## ordered GaP0.25As0.75 (#8)
r²SCAN results
hole effective mass mh* harmonically averaged over directions: 0.176 m_0

## LuSi2NbO8 (#119), +3.6% (100) biaxial strain, out-of-plane dimension fixed
PBE results
elastic strain energy: 43.16 meV atom⁻¹
average in-plane stress (tensile positive): 15.68 GPa

## ordered AgTa0.5Nb0.5O3 (#146), +2.4% (0001) biaxial strain
PBEsol results
hole effective mass mh* harmonically averaged over directions: 2.158 m_0
elastic strain energy: 9.225 meV atom⁻¹
average in-plane stress (tensile positive): 5.204 GPa

## ordered AlTe0.25Se0.5S0.25 (#156), [1-100], [0001] shear strain component = +1.5%
PBE+D3(BJ) results
elastic strain energy: 0.185 meV atom⁻¹
τ: 0.145 GPa